Calculated properties

wurtzite GaN [P63mc], Fe on Ga's site next to Zn on Ga's site, charge 0, spin 2, about C1 symmetry, nucleus: Ga with 4 N at 1.94 to 1.96 Å, 3.2 Å from the atom with the most spin by HSE06 -> quadrupole coupling eQVzz/h of ⁶⁹Ga 9.25 MHz, field-gradient asymmetry η 0.25, net spin on the atom (in its Voronoi cell) 0.015 electrons, net s spin on the atom (in its PAW sphere) 0.005 electrons, net p spin on the atom (in its PAW sphere) 0.013 electrons, net d spin on the atom (in its PAW sphere) -0.001 electrons
β-gallia [No. 12], Ag replacing Ga, charge 0, spin 1, on the Ga site with 6 O at a mean 2.00 Å, about Cs symmetry, nucleus: Ga with 4 O at 1.83 to 1.86 Å, 3.36 Å from the atom with the most spin, mean of 2 alike by r2SCAN on HSE06 geometries -> quadrupole coupling eQVzz/h of ⁶⁹Ga 12.8 MHz, net spin on the atom (in its Voronoi cell) 0.002 electrons